Relaxed structures from a DFT study of Mo on Si's site at the Si core of the basal 90° Shockley partial in SiC (P63mc)

They can include metastable forms and reference structures, such as a clean host or a free molecule. Learned potentials proposed many of the starting structures, and made any amorphous part.

The defect in the dipole's cell (C448MoSi447, net moment 2 μB), relaxed in r2SCAN:
896
Lattice="19.5304 -20.1947 -1.4829 17.7455 20.1947 1.5496 0 0 12.3107" pbc="T T T"
C 7.013 -2.979 -0.084
Si 5.336 -2.253 -0.104
C 19.106 -17.969 -0.037
Si 20.903 -17.345 -0.037
C 20.985 -15.45 -0.012
C 15.689 -15.426 -0.016
Si 17.463 -14.802 -0.01
Si 22.777 -14.825 -0.005
C 17.499 -12.909 0.012
C 22.815 -12.919 0.021
Si 15.735 -12.277 0.014
Si 21.041 -12.286 0.02
Si 26.389 -12.312 0.044
C 10.428 -10.416 0.025
C 15.735 -10.398 0.033
C 21.051 -10.39 0.04
C 26.4 -10.393 0.05
Si 13.961 -9.78 0.034
Si 19.271 -9.76 0.041
Si 24.619 -9.745 0.048
C 8.648 -7.952 0.006
Si 10.419 -7.357 0.038
C 31.826 -5.322 0.028
Si 6.936 -4.852 -0.033
Si 28.184 -4.577 0.028
C 33.758 -2.814 -0.005
C 28.176 -2.603 -0.015
Si 31.996 -2.152 -0.018
C 13.939 -7.901 0.052
C 19.248 -7.864 0.061
C 24.616 -7.828 0.064
C 29.979 -7.83 0.052
Si 15.694 -7.26 0.061
Si 21.019 -7.23 0.066
Si 26.4 -7.175 0.065
C 10.411 -5.508 0.062
C 15.641 -5.376 0.086
C 20.961 -5.339 0.089
C 26.385 -5.254 0.08
Si 12.137 -4.819 0.085
Si 17.387 -4.728 0.092
Si 22.728 -4.689 0.097
C 12.082 -2.934 0.133
C 17.27 -2.835 0.117
C 22.591 -2.796 0.138
Si 15.476 -2.219 0.126
Si 20.773 -2.185 0.127
C 20.56 -0.301 0.146
Si 18.758 0.325 0.134
Si 10.319 -2.407 0.156
Si 26.212 -2.058 0.154
C 15.249 -0.334 0.154
Si 13.423 0.279 0.199
Si 24.035 0.377 0.202
C 25.834 -0.206 0.316
C 9.895 -0.573 0.452
C 8.309 -0.558 1.1
C 29.622 -0.196 1.301
C 4.441 -2.875 1.446
Si 7.89 -2.391 1.442
Si 2.719 -2.213 1.449
C 2.935 -0.317 1.409
Si 4.762 0.294 1.363
Si 31.415 0.385 1.423
C 4.939 2.185 1.428
Si 6.778 2.769 1.437
Si 18.247 -17.333 1.504
C 23.658 -15.47 1.53
C 18.329 -15.441 1.525
Si 14.833 -14.778 1.527
Si 20.111 -14.812 1.53
C 14.856 -12.895 1.549
Si 7.767 -7.35 1.538
C 7.78 -5.495 1.521
C 31.009 -2.76 1.525
Si 34.684 -2.186 1.525
Si 29.215 -2.052 1.493
C 34.887 -0.292 1.487
Si 36.689 0.334 1.498
C 31.587 2.273 1.497
Si 33.362 2.881 1.51
Si 28.166 3.02 1.527
C 6.82 4.678 1.493
C 28.178 4.868 1.542
Si 29.948 5.449 1.539
C 12.209 9.776 1.549
Si 10.432 10.436 1.543
Si 15.778 10.407 1.55
C 15.804 12.309 1.528
C 21.101 12.284 1.533
Si 17.588 12.931 1.526
Si 22.873 12.887 1.535
Si 12.249 12.971 1.528
C 17.65 14.824 1.504
C 22.91 14.764 1.51
Si 14.111 15.483 1.503
Si 19.44 15.452 1.499
C 19.561 17.349 1.468
Si 17.819 17.996 1.468
C 20.151 -12.913 1.554
C 25.488 -12.943 1.575
Si 13.091 -12.273 1.551
Si 18.382 -12.283 1.555
Si 23.712 -12.293 1.566
C 13.087 -10.407 1.568
C 18.387 -10.394 1.575
C 23.725 -10.387 1.582
Si 11.312 -9.808 1.567
Si 16.612 -9.766 1.576
Si 21.942 -9.753 1.583
Si 27.292 -9.746 1.592
C 11.3 -7.946 1.577
C 16.586 -7.876 1.597
C 21.927 -7.849 1.601
C 27.298 -7.818 1.599
Si 13.052 -7.299 1.593
Si 18.349 -7.243 1.603
Si 23.706 -7.206 1.606
Si 29.084 -7.171 1.587
C 13.016 -5.425 1.62
C 18.289 -5.356 1.627
C 23.663 -5.306 1.626
C 29.097 -5.236 1.572
Si 9.542 -4.917 1.602
Si 14.749 -4.753 1.63
Si 20.047 -4.713 1.633
Si 30.932 -4.661 1.559
Si 25.445 -4.641 1.631
C 10.508 2.085 1.648
C 21.243 2.232 1.649
C 26.428 2.396 1.645
Si 12.301 2.769 1.648
Si 17.695 2.838 1.643
Si 22.982 2.88 1.65
C 12.235 4.672 1.604
C 17.611 4.727 1.613
C 22.917 4.764 1.614
Si 8.626 5.288 1.56
Si 14.019 5.331 1.604
Si 19.376 5.367 1.61
Si 24.66 5.435 1.6
C 8.636 7.22 1.554
C 13.992 7.239 1.579
C 19.338 7.259 1.585
C 24.641 7.304 1.58
C 29.953 7.319 1.559
Si 12.204 7.864 1.569
Si 17.558 7.88 1.579
Si 22.867 7.896 1.581
Si 28.179 7.921 1.563
C 17.551 9.771 1.557
C 22.856 9.768 1.563
Si 21.089 10.398 1.556
Si 26.397 10.38 1.567
C 9.557 -3.087 1.667
C 14.646 -2.86 1.663
C 19.919 -2.821 1.661
C 25.346 -2.742 1.683
Si 12.864 -2.26 1.682
Si 18.114 -2.201 1.659
Si 23.475 -2.153 1.673
C 17.91 -0.316 1.674
C 23.21 -0.275 1.726
Si 16.099 0.309 1.685
Si 21.408 0.34 1.686
C 15.933 2.202 1.652
C 12.573 -0.378 1.765
Si 10.703 0.186 1.892
Si 26.62 0.552 1.893
Si 7.493 0.207 2.747
Si 28.834 0.547 2.806
C 5.622 -0.359 2.873
C 19.106 -17.969 3.041
Si 20.903 -17.345 3.04
Si 6.936 -4.852 3.045
C 7.013 -2.979 2.994
Si 5.336 -2.253 2.973
C 32.242 -0.264 2.975
Si 2.078 0.322 2.957
Si 34.041 0.348 3.02
C 7.685 2.106 2.967
C 2.243 2.214 2.98
C 34.207 2.239 3.046
C 29.009 2.393 3.043
Si 4.057 2.827 2.975
Si 30.768 2.942 3.044
Si 5.93 5.334 3.033
C 14.985 14.839 3.044
C 20.293 14.807 3.043
Si 22.073 15.423 3.04
Si 16.786 15.465 3.039
C 16.907 17.363 3.014
C 20.985 -15.45 3.065
C 15.689 -15.426 3.062
Si 17.463 -14.802 3.068
Si 22.777 -14.826 3.072
C 17.499 -12.909 3.09
C 22.815 -12.92 3.099
Si 15.735 -12.277 3.092
Si 21.041 -12.286 3.097
Si 26.389 -12.313 3.122
C 10.428 -10.417 3.102
C 15.735 -10.398 3.111
C 21.051 -10.39 3.117
C 26.399 -10.395 3.128
Si 13.961 -9.78 3.111
Si 19.271 -9.76 3.118
Si 24.619 -9.746 3.126
C 8.648 -7.952 3.083
C 13.939 -7.902 3.13
C 19.248 -7.863 3.138
C 24.616 -7.828 3.141
C 29.977 -7.826 3.126
Si 10.419 -7.357 3.116
Si 15.693 -7.26 3.139
Si 21.02 -7.23 3.144
Si 26.401 -7.177 3.141
C 10.411 -5.508 3.14
C 31.82 -5.319 3.1
Si 28.183 -4.576 3.109
C 33.746 -2.812 3.066
C 28.173 -2.602 3.073
Si 31.976 -2.152 3.05
Si 9.543 2.693 3.139
C 9.527 4.627 3.118
C 14.933 4.71 3.15
C 25.542 4.834 3.139
C 30.812 4.815 3.072
Si 11.319 5.297 3.133
Si 16.707 5.354 3.146
Si 22.027 5.384 3.148
Si 27.299 5.466 3.092
C 11.31 7.22 3.11
C 16.67 7.252 3.121
C 21.994 7.269 3.124
C 27.294 7.326 3.101
Si 9.531 7.865 3.094
Si 14.884 7.872 3.114
Si 20.218 7.884 3.12
Si 25.519 7.913 3.114
C 9.538 9.788 3.082
C 14.884 9.771 3.092
C 20.208 9.768 3.099
C 25.511 9.773 3.107
Si 13.107 10.415 3.086
Si 18.439 10.404 3.092
Si 23.738 10.387 3.099
C 13.132 12.326 3.068
C 18.46 12.299 3.069
C 23.74 12.26 3.079
Si 14.925 12.943 3.064
Si 20.237 12.919 3.067
C 15.64 -5.376 3.164
C 20.964 -5.338 3.166
C 26.385 -5.256 3.155
Si 12.137 -4.819 3.163
Si 17.386 -4.728 3.17
Si 22.733 -4.69 3.173
C 12.082 -2.934 3.211
C 17.267 -2.836 3.195
C 22.611 -2.797 3.205
Si 10.319 -2.407 3.234
Si 15.474 -2.219 3.204
Si 20.782 -2.186 3.2
Si 26.225 -2.07 3.209
C 15.248 -0.334 3.232
C 20.567 -0.302 3.22
Si 18.761 0.324 3.21
C 13.242 2.171 3.2
C 18.6 2.216 3.185
C 23.863 2.263 3.195
Si 15.015 2.818 3.185
Si 20.352 2.853 3.183
Si 25.567 2.973 3.18
C 20.272 4.739 3.153
Si 13.422 0.279 3.277
Si 24.041 0.372 3.278
C 25.838 -0.215 3.386
C 9.895 -0.573 3.53
C 8.309 -0.558 4.178
C 29.624 -0.196 4.379
Si 4.762 0.294 4.441
C 4.441 -2.875 4.524
Si 7.89 -2.391 4.52
Si 2.719 -2.213 4.526
C 2.935 -0.317 4.487
Si 31.415 0.385 4.501
C 4.939 2.185 4.505
Si 6.778 2.769 4.515
C 19.563 17.349 4.545
Si 17.821 17.996 4.545
C 18.013 19.892 4.518
Si 18.247 -17.333 4.582
C 23.658 -15.47 4.607
C 18.329 -15.441 4.603
Si 14.832 -14.778 4.605
Si 20.111 -14.812 4.608
C 14.856 -12.896 4.627
C 20.151 -12.913 4.631
Si 13.09 -12.274 4.629
Si 18.382 -12.283 4.633
Si 23.712 -12.294 4.644
C 13.087 -10.407 4.646
Si 11.312 -9.808 4.644
Si 7.767 -7.351 4.616
C 7.78 -5.495 4.599
C 29.098 -5.238 4.649
Si 30.932 -4.662 4.636
C 31.01 -2.761 4.602
Si 34.684 -2.186 4.596
Si 29.217 -2.053 4.572
C 34.887 -0.292 4.563
Si 36.689 0.334 4.575
C 31.588 2.273 4.575
Si 33.362 2.881 4.588
Si 28.166 3.019 4.605
C 6.82 4.677 4.571
C 28.178 4.867 4.62
Si 8.626 5.288 4.638
Si 29.948 5.449 4.617
C 8.636 7.219 4.631
C 29.953 7.318 4.637
Si 12.204 7.863 4.647
Si 28.179 7.92 4.641
C 12.208 9.777 4.627
C 17.552 9.771 4.634
C 22.856 9.767 4.641
Si 10.431 10.437 4.619
Si 15.778 10.406 4.627
Si 21.089 10.397 4.634
Si 26.397 10.38 4.644
C 15.805 12.308 4.606
C 21.101 12.284 4.611
Si 17.589 12.931 4.603
Si 22.873 12.887 4.613
Si 12.247 12.973 4.603
C 17.651 14.823 4.581
C 22.91 14.764 4.588
Si 14.107 15.484 4.577
Si 19.441 15.452 4.577
C 25.488 -12.944 4.654
C 18.387 -10.395 4.653
C 23.725 -10.388 4.66
Si 16.612 -9.766 4.654
Si 21.941 -9.754 4.66
Si 27.293 -9.748 4.669
C 11.301 -7.946 4.655
C 16.585 -7.876 4.674
C 21.927 -7.849 4.679
C 27.299 -7.82 4.675
Si 13.052 -7.299 4.671
Si 18.349 -7.243 4.68
Si 23.706 -7.208 4.684
Si 29.084 -7.173 4.663
C 13.016 -5.425 4.698
C 18.289 -5.356 4.703
C 23.663 -5.307 4.705
Si 9.542 -4.917 4.68
Si 14.749 -4.753 4.708
Si 20.047 -4.714 4.709
Si 25.446 -4.645 4.703
C 9.557 -3.087 4.744
C 14.646 -2.86 4.741
C 19.92 -2.821 4.732
C 25.349 -2.746 4.731
Si 18.115 -2.201 4.734
Si 23.477 -2.155 4.747
C 17.911 -0.316 4.749
C 10.508 2.085 4.726
C 15.933 2.202 4.729
C 21.244 2.231 4.727
C 26.429 2.392 4.72
Si 12.301 2.769 4.726
Si 17.696 2.838 4.719
Si 22.982 2.879 4.727
C 12.235 4.672 4.682
C 17.611 4.727 4.69
C 22.918 4.763 4.691
Si 14.019 5.331 4.682
Si 19.376 5.366 4.687
Si 24.661 5.433 4.677
C 13.991 7.239 4.656
C 19.338 7.259 4.662
C 24.641 7.302 4.657
Si 17.558 7.88 4.657
Si 22.868 7.896 4.658
Si 12.864 -2.26 4.76
C 12.573 -0.378 4.843
C 23.211 -0.277 4.802
Si 16.099 0.309 4.761
Si 21.41 0.34 4.762
Si 10.702 0.186 4.97
Si 26.62 0.548 4.968
Si 7.493 0.207 5.824
Si 28.834 0.543 5.885
C 5.622 -0.359 5.951
Si 2.077 0.322 6.034
C 7.685 2.106 6.045
C 19.106 -17.97 6.118
Si 20.903 -17.345 6.118
C 20.985 -15.45 6.143
C 15.689 -15.426 6.14
Si 17.463 -14.802 6.145
Si 6.936 -4.852 6.123
C 7.013 -2.979 6.071
C 33.758 -2.814 6.138
Si 5.336 -2.253 6.051
Si 31.996 -2.153 6.119
C 32.245 -0.264 6.052
Si 34.042 0.349 6.096
C 2.243 2.214 6.057
C 34.208 2.239 6.124
C 29.008 2.39 6.121
Si 4.057 2.827 6.052
Si 30.767 2.94 6.122
C 30.811 4.814 6.15
Si 5.93 5.334 6.111
C 13.132 12.325 6.143
C 18.46 12.299 6.146
Si 14.925 12.942 6.14
Si 20.237 12.918 6.145
C 14.985 14.838 6.118
C 20.293 14.807 6.121
Si 22.073 15.423 6.118
Si 16.786 15.465 6.115
C 16.907 17.362 6.087
Si 22.777 -14.826 6.15
C 17.499 -12.909 6.168
C 22.815 -12.92 6.177
Si 15.735 -12.278 6.169
Si 21.041 -12.286 6.175
Si 26.389 -12.313 6.2
C 10.428 -10.417 6.18
C 15.735 -10.398 6.188
C 21.051 -10.391 6.194
C 26.4 -10.394 6.206
Si 13.962 -9.78 6.189
Si 19.271 -9.761 6.196
Si 24.619 -9.747 6.203
C 8.648 -7.952 6.161
C 13.939 -7.902 6.207
C 19.247 -7.864 6.216
C 24.615 -7.83 6.219
C 29.98 -7.832 6.2
Si 10.419 -7.357 6.193
Si 15.694 -7.26 6.216
Si 21.018 -7.231 6.221
Si 26.402 -7.181 6.217
C 10.411 -5.508 6.217
C 15.641 -5.376 6.242
C 20.961 -5.34 6.243
C 26.387 -5.263 6.227
C 31.826 -5.323 6.173
Si 12.137 -4.819 6.241
Si 17.387 -4.728 6.247
Si 22.728 -4.692 6.249
Si 28.187 -4.581 6.188
C 28.183 -2.606 6.156
Si 9.543 2.693 6.216
C 9.527 4.627 6.196
C 14.933 4.71 6.227
C 20.272 4.739 6.23
C 25.542 4.833 6.217
Si 11.319 5.297 6.211
Si 16.707 5.354 6.224
Si 22.026 5.385 6.224
Si 27.299 5.464 6.171
C 11.31 7.22 6.188
C 16.67 7.252 6.199
C 21.994 7.27 6.2
C 27.294 7.325 6.179
Si 9.531 7.865 6.171
Si 14.885 7.872 6.192
Si 20.218 7.885 6.197
Si 25.519 7.912 6.192
C 9.538 9.787 6.158
C 14.884 9.771 6.17
C 20.208 9.768 6.176
C 25.511 9.773 6.184
Si 13.107 10.414 6.162
Si 18.439 10.404 6.169
Si 23.738 10.386 6.177
C 23.74 12.259 6.157
C 12.082 -2.934 6.289
C 17.27 -2.835 6.272
C 22.594 -2.798 6.273
Si 10.319 -2.407 6.312
Si 15.475 -2.219 6.281
Si 20.775 -2.186 6.272
Si 26.222 -2.068 6.262
C 15.249 -0.334 6.309
C 20.563 -0.302 6.295
Si 18.76 0.324 6.285
C 13.242 2.171 6.277
C 18.599 2.216 6.262
C 23.862 2.264 6.273
Si 15.015 2.818 6.262
Si 20.35 2.853 6.259
Si 25.567 2.971 6.257
Si 13.423 0.279 6.355
Si 24.036 0.373 6.356
C 25.831 -0.217 6.461
C 9.895 -0.573 6.608
C 8.309 -0.558 7.256
C 29.629 -0.199 7.459
Si 4.761 0.294 7.518
C 4.441 -2.875 7.602
Si 7.89 -2.391 7.597
Si 2.718 -2.213 7.604
Si 29.281 -2.067 7.634
C 2.935 -0.317 7.564
C 34.887 -0.292 7.64
Si 31.418 0.385 7.579
C 4.939 2.185 7.583
Si 6.778 2.769 7.592
C 6.82 4.678 7.648
C 19.561 17.349 7.622
Si 17.819 17.996 7.622
C 18.012 19.892 7.596
Si 18.247 -17.333 7.66
C 23.658 -15.47 7.685
C 18.329 -15.441 7.681
Si 14.832 -14.78 7.682
Si 20.111 -14.812 7.686
C 14.856 -12.896 7.704
C 20.151 -12.913 7.709
C 25.488 -12.943 7.731
Si 13.091 -12.273 7.706
Si 18.382 -12.283 7.71
Si 23.713 -12.293 7.722
C 13.087 -10.407 7.723
C 18.387 -10.395 7.73
C 23.725 -10.386 7.739
Si 11.312 -9.808 7.722
Si 16.612 -9.766 7.732
Si 21.94 -9.756 7.738
Si 27.292 -9.745 7.749
C 11.301 -7.946 7.733
Si 7.767 -7.351 7.694
Si 13.052 -7.299 7.748
Si 29.09 -7.18 7.736
C 7.78 -5.495 7.676
C 29.115 -5.257 7.715
Si 30.946 -4.667 7.707
C 25.276 -2.785 7.724
C 31.054 -2.768 7.661
Si 34.684 -2.186 7.675
Si 36.689 0.333 7.652
C 31.589 2.273 7.653
Si 33.362 2.881 7.665
Si 28.165 3.015 7.683
C 28.178 4.865 7.698
Si 8.626 5.288 7.716
Si 29.947 5.448 7.695
C 8.636 7.22 7.709
C 13.992 7.239 7.734
C 19.338 7.259 7.74
C 24.641 7.302 7.734
C 29.953 7.317 7.715
Si 12.205 7.863 7.724
Si 17.558 7.88 7.734
Si 22.867 7.895 7.736
Si 28.179 7.92 7.719
C 12.209 9.776 7.704
C 17.551 9.771 7.712
C 22.856 9.767 7.719
Si 10.433 10.435 7.695
Si 15.778 10.406 7.705
Si 21.089 10.397 7.712
Si 26.397 10.38 7.722
C 15.804 12.308 7.683
C 21.101 12.284 7.689
Si 17.588 12.931 7.681
Si 22.873 12.887 7.69
Si 12.249 12.97 7.678
C 17.65 14.824 7.658
C 22.91 14.764 7.666
Si 14.111 15.483 7.652
Si 19.44 15.452 7.654
C 16.585 -7.876 7.752
C 21.924 -7.854 7.757
C 27.3 -7.813 7.755
Si 18.349 -7.243 7.758
Si 23.701 -7.214 7.761
C 13.017 -5.425 7.775
C 18.29 -5.356 7.781
C 23.652 -5.32 7.782
Si 9.542 -4.917 7.758
Si 14.749 -4.753 7.785
Si 20.047 -4.713 7.787
Si 25.428 -4.661 7.761
C 9.557 -3.087 7.822
C 14.647 -2.86 7.818
C 19.923 -2.82 7.811
Si 12.865 -2.26 7.838
Si 18.116 -2.201 7.812
Si 23.45 -2.149 7.816
C 17.911 -0.315 7.827
Si 16.1 0.309 7.839
Si 21.402 0.343 7.838
C 10.508 2.085 7.804
C 15.933 2.202 7.806
C 21.24 2.233 7.803
C 26.429 2.39 7.796
Si 12.301 2.769 7.803
Si 17.695 2.838 7.797
Si 22.977 2.885 7.803
C 12.235 4.672 7.76
C 17.611 4.727 7.768
C 22.915 4.767 7.767
Si 14.019 5.331 7.759
Si 19.376 5.367 7.764
Si 24.66 5.432 7.754
C 12.573 -0.378 7.92
C 23.199 -0.272 7.879
Si 10.703 0.186 8.047
Si 26.601 0.536 8.059
Si 7.493 0.207 8.902
C 5.622 -0.359 9.029
Si 28.829 0.53 8.965
C 7.013 -2.979 9.149
Si 5.335 -2.253 9.129
C 32.247 -0.265 9.131
Si 2.077 0.322 9.112
C 7.685 2.106 9.122
C 2.243 2.214 9.135
Si 4.057 2.827 9.13
C 19.106 -17.969 9.196
Si 20.903 -17.345 9.196
C 20.985 -15.45 9.221
C 15.689 -15.426 9.217
Si 17.463 -14.802 9.223
Si 22.777 -14.826 9.228
C 17.499 -12.909 9.245
Si 15.735 -12.278 9.247
C 8.648 -7.952 9.239
Si 6.936 -4.852 9.2
C 33.757 -2.814 9.222
C 28.396 -2.681 9.211
Si 31.995 -2.154 9.205
Si 34.043 0.348 9.175
C 34.209 2.238 9.202
C 29.005 2.383 9.2
Si 30.765 2.937 9.2
C 30.811 4.812 9.228
Si 5.93 5.334 9.188
Si 27.298 5.464 9.247
Si 9.531 7.866 9.249
C 9.538 9.789 9.236
C 14.884 9.771 9.247
Si 13.107 10.415 9.24
Si 18.439 10.404 9.247
C 13.131 12.326 9.221
C 18.46 12.299 9.224
C 23.74 12.259 9.235
Si 14.925 12.943 9.218
Si 20.236 12.919 9.223
C 14.984 14.839 9.196
C 20.293 14.808 9.199
Si 22.073 15.423 9.196
Si 16.786 15.465 9.193
C 16.907 17.363 9.166
C 22.815 -12.92 9.254
Si 21.041 -12.286 9.253
Si 26.389 -12.313 9.278
C 10.428 -10.417 9.257
C 15.735 -10.398 9.266
C 21.051 -10.391 9.273
C 26.4 -10.394 9.283
Si 13.962 -9.78 9.266
Si 19.27 -9.761 9.274
Si 24.621 -9.744 9.281
C 13.939 -7.901 9.285
C 19.247 -7.864 9.294
C 24.619 -7.822 9.297
C 29.979 -7.829 9.282
Si 10.419 -7.357 9.271
Si 15.694 -7.26 9.294
Si 21.018 -7.231 9.299
Si 26.405 -7.164 9.298
C 10.411 -5.508 9.295
C 15.641 -5.376 9.319
C 20.961 -5.339 9.321
C 31.825 -5.32 9.256
C 26.394 -5.212 9.309
Si 12.137 -4.819 9.318
Si 17.387 -4.728 9.325
Si 22.729 -4.692 9.328
Si 28.245 -4.596 9.262
C 17.27 -2.835 9.35
Mo 26.343 -2.142 9.347
C 18.598 2.217 9.34
C 23.848 2.279 9.35
Si 9.543 2.693 9.294
Si 15.015 2.818 9.34
Si 20.349 2.854 9.338
Si 25.563 2.969 9.335
C 9.527 4.627 9.273
C 14.933 4.71 9.305
C 20.271 4.74 9.308
C 25.541 4.832 9.293
Si 11.319 5.297 9.288
Si 16.707 5.354 9.301
Si 22.026 5.385 9.303
C 11.31 7.22 9.265
C 16.671 7.252 9.277
C 21.994 7.27 9.279
C 27.293 7.325 9.256
Si 14.885 7.872 9.27
Si 20.218 7.885 9.275
Si 25.519 7.913 9.269
C 20.208 9.768 9.254
C 25.511 9.773 9.262
Si 23.738 10.386 9.255
C 12.082 -2.934 9.366
C 22.604 -2.797 9.36
Si 10.32 -2.407 9.389
Si 15.476 -2.219 9.359
Si 20.778 -2.185 9.354
C 15.249 -0.334 9.387
C 20.563 -0.3 9.375
Si 13.423 0.279 9.432
Si 18.759 0.324 9.364
Si 24.006 0.393 9.439
C 13.242 2.171 9.355
C 25.778 -0.143 9.568
C 9.896 -0.573 9.685
C 8.309 -0.558 10.333
C 29.633 -0.201 10.538
C 2.935 -0.317 10.642
Si 4.761 0.294 10.596
Si 18.247 -17.333 10.738
C 4.441 -2.875 10.68
Si 7.89 -2.391 10.675
Si 2.718 -2.213 10.682
Si 29.282 -2.064 10.733
C 34.887 -0.292 10.72
Si 36.689 0.333 10.731
Si 31.42 0.383 10.657
C 4.939 2.185 10.661
C 31.589 2.272 10.731
Si 6.778 2.769 10.67
Si 33.362 2.881 10.743
C 6.82 4.678 10.726
C 17.65 14.824 10.736
C 22.91 14.764 10.744
Si 14.111 15.483 10.733
Si 19.44 15.452 10.732
C 19.561 17.349 10.7
Si 17.819 17.996 10.7
C 18.012 19.892 10.674
C 23.658 -15.47 10.763
C 18.329 -15.441 10.759
Si 14.833 -14.778 10.76
Si 20.111 -14.812 10.763
C 14.856 -12.896 10.782
C 20.151 -12.913 10.787
C 25.488 -12.943 10.809
Si 13.091 -12.273 10.784
Si 18.382 -12.283 10.788
Si 23.713 -12.293 10.799
C 13.087 -10.407 10.801
C 18.387 -10.395 10.808
C 23.725 -10.386 10.815
Si 11.312 -9.808 10.799
Si 16.612 -9.766 10.809
Si 21.941 -9.754 10.816
Si 27.292 -9.744 10.825
C 11.301 -7.946 10.81
C 16.585 -7.876 10.83
C 21.925 -7.851 10.834
C 27.3 -7.812 10.832
Si 7.767 -7.35 10.771
Si 13.052 -7.299 10.826
Si 18.349 -7.243 10.836
Si 23.703 -7.209 10.84
Si 29.09 -7.177 10.824
C 7.78 -5.495 10.754
C 29.114 -5.253 10.815
Si 9.542 -4.917 10.835
Si 30.946 -4.666 10.798
C 31.054 -2.767 10.774
Si 34.684 -2.186 10.757
Si 28.166 3.021 10.76
C 12.235 4.673 10.837
C 17.611 4.727 10.846
C 22.915 4.768 10.848
C 28.179 4.869 10.775
Si 8.626 5.288 10.793
Si 14.019 5.331 10.837
Si 19.376 5.367 10.843
Si 24.66 5.433 10.832
Si 29.948 5.449 10.772
C 8.636 7.221 10.787
C 13.992 7.239 10.812
C 19.338 7.259 10.818
C 24.641 7.303 10.812
C 29.954 7.319 10.792
Si 12.204 7.864 10.802
Si 17.558 7.88 10.812
Si 22.867 7.896 10.814
Si 28.179 7.92 10.796
C 12.209 9.776 10.782
C 17.551 9.771 10.79
C 22.856 9.767 10.796
Si 10.433 10.437 10.775
Si 15.778 10.407 10.783
Si 21.089 10.398 10.789
Si 26.397 10.38 10.8
C 15.803 12.309 10.761
C 21.101 12.284 10.766
Si 17.588 12.931 10.759
Si 22.873 12.887 10.768
Si 12.248 12.971 10.758
C 13.017 -5.425 10.853
C 18.29 -5.355 10.859
C 23.655 -5.312 10.86
Si 14.749 -4.753 10.863
Si 20.047 -4.713 10.866
Si 25.429 -4.639 10.879
C 9.557 -3.087 10.899
C 14.647 -2.86 10.896
C 19.923 -2.82 10.892
Si 12.865 -2.26 10.915
Si 18.116 -2.201 10.891
Si 23.446 -2.144 10.916
C 17.911 -0.315 10.905
Si 16.099 0.309 10.917
Si 21.398 0.344 10.923
C 10.508 2.085 10.881
C 15.933 2.202 10.885
C 21.238 2.235 10.884
C 26.428 2.408 10.882
Si 12.301 2.769 10.881
Si 17.695 2.838 10.875
Si 22.976 2.886 10.884
C 25.269 -2.755 10.994
C 12.573 -0.377 10.998
C 23.189 -0.269 10.966
Si 10.703 0.186 11.125
Si 26.607 0.563 11.13
Si 7.493 0.208 11.98
Si 28.834 0.544 12.034
C 5.622 -0.359 12.106
C 32.247 -0.264 12.211
Si 2.077 0.322 12.19
C 7.685 2.106 12.2
C 2.243 2.214 12.213
Si 4.057 2.827 12.208
C 16.907 17.363 12.246
Si 34.043 0.349 12.254
C 34.209 2.239 12.28
C 29.008 2.391 12.276
Si 30.767 2.941 12.277
C 30.812 4.814 12.305
Si 5.93 5.334 12.266
Si 27.299 5.466 12.325
C 11.31 7.221 12.343
C 27.294 7.327 12.334
Si 9.53 7.866 12.327
Si 14.884 7.872 12.348
Si 25.518 7.913 12.347
C 9.538 9.79 12.315
C 14.884 9.771 12.325
C 20.207 9.768 12.332
C 25.511 9.773 12.34
Si 13.107 10.415 12.318
Si 18.439 10.404 12.325
Si 23.738 10.386 12.332
C 13.131 12.327 12.301
C 18.46 12.299 12.302
C 23.74 12.259 12.312
Si 14.925 12.943 12.297
Si 20.236 12.919 12.301
C 14.984 14.84 12.276
C 20.293 14.808 12.276
Si 22.073 15.423 12.273
Si 16.786 15.465 12.272
C 13.242 2.171 12.433
C 18.598 2.217 12.419
C 23.861 2.267 12.427
Si 9.543 2.693 12.372
Si 15.015 2.818 12.418
Si 20.349 2.854 12.417
Si 25.565 2.979 12.416
C 9.527 4.627 12.351
C 14.933 4.71 12.383
C 20.271 4.74 12.387
C 25.541 4.838 12.374
Si 11.319 5.297 12.366
Si 16.707 5.354 12.379
Si 22.026 5.386 12.382
C 16.67 7.252 12.354
C 21.994 7.271 12.357
Si 20.218 7.885 12.353
C 18.012 19.892 13.752
